With PBEsol, we obtain for CrK2H5 [P4/mmm] (remark: not the ground state) a formation energy from the elements of -0.12 eV atom⁻¹.
With r2SCAN, we obtain for K2PbSTe [P21/m] a hole effective mass mh* harmonically averaged over directions of 0.688 m₀ and a Γ-point frequency of the computational cell's topmost phonon branch of 289.6 cm^-1.
Calculations on MgSbS2Br [C2/m] with PET-OMat-S (machine-learned potential) yield a Hill-averaged shear modulus GH of 20.39 GPa, a VRH Young's modulus of 49.43 GPa, a Poisson's ratio νH in the Hill approximation of 0.212, a longitudinal wave speed cL in a polycrystal of 3.749 km/s, a vt (polycrystal) of 2.265 km/s and a Debye temperature ΘD from the average sound velocity of 257.6 K.
Calculations on CaCo2O6 [P-31m] (+1.5% uniaxial strain along [11-20]) with r2SCAN yield a cell length c of 5.010 Å, a theoretical density of 4.170 g/cm³ and an average transverse strain of -0.515 %.
With PBEsol, we obtain for GaIn2Sc3N6 [P-3m1] a single-crystal elastic constant C33 of 377.9 GPa, a single-crystal elastic constant C44 of 83.51 GPa, a Poisson's ratio νH in the Hill approximation of 0.283, a longitudinal wave speed cL in a polycrystal of 7.318 km/s, a vt (polycrystal) of 4.023 km/s and a Debye temperature ΘD from the average sound velocity of 594.6 K.
Calculations on Cd3Be3S5Se [P3m1] with PET-OMAD-S (machine-learned potential) yield a single-crystal elastic constant C44 of 21.18 GPa, a Poisson's ratio νH in the Hill approximation of 0.327, a longitudinal wave speed cL in a polycrystal of 4.919 km/s, a vt (polycrystal) of 2.494 km/s and a Debye temperature ΘD from the average sound velocity of 308.3 K.
Calculations on Zr3Se4Te2 [P-3m1] (on the lattice of Sn3Se4Te2) with HSE06 yield a calculated lowest direct band-gap energy E_dir of 0.718 eV.
Calculations on Cu4ZnS4Te [I-4] with rSCAN yield an average DOS within approximately ±0.2 eV of the Fermi level of 0.663 states/eV per atom.
With PBEsol+DMFT, we obtain for Co4Mn3Ge [I4/mmm] (biaxially strained by +0.8% in the (100) plane) a largest local d moment surviving at long times in the paramagnet of 3.386 Bohr magnetons and a largest instantaneous d-shell magnetic moment of 3.574 Bohr magnetons.
With RS-DDH, we obtain for AgNCO [Cmcm] (biaxially strained by +0.8% in the (010) plane) a calculated lowest direct band-gap energy E_dir of 4.268 eV.
Calculations on SnAgP [R3m] with HSE06 yield a calculated lowest direct band-gap energy E_dir of 2.135 eV.
With HSE06, we obtain for Al3AgTi2 [Cmmm] a formation energy from the elements of -0.37 eV atom⁻¹.
With PET-OMat-S (machine-learned potential), we obtain for Ga2AuZr [P4/mmm] a single-crystal elastic constant C44 of 50.38 GPa, a Poisson's ratio νH in the Hill approximation of 0.313, a longitudinal wave speed cL in a polycrystal of 4.105 km/s, a vt (polycrystal) of 2.141 km/s and a Debye temperature ΘD from the average sound velocity of 273.0 K.
With PET-OMat-S (machine-learned potential), we obtain for YInSc2N4 [C2/m] a mean atomic volume of 12.7 A^3/atom.
Calculations on NiAs-type MgO [P63/mmc] with WC yield a calculated lowest direct band-gap energy E_dir of 4.387 eV. Measurements on MgO (Fm-3m) find a band gap of 7.8 eV (direct).
With OFR2, we obtain for 2H delafossite AlAgO2 (+2% biaxial strain in (0001), no Poisson relaxation) a ΔE vs. the undeformed cell of 9.764 meV/atom and an average in-plane normal stress (+ tensile, − compressive) of 7.048 GPa.